According to HSE06@PBE, Ca2KRbF6 [Fm-3m] has a calculated band gap of 8.4 eV.
At the PBE level, NiIr2CoSi4 [Pm] shows a density of 9.524 g/cm³, a mean distance to the nearest neighbour of 2.351 Å, a lattice constant a of 5.306 Å, a lattice constant b of 3.318 Å, a lattice constant c of 6.084 Å and a β of the conventional cell of 90.06 °.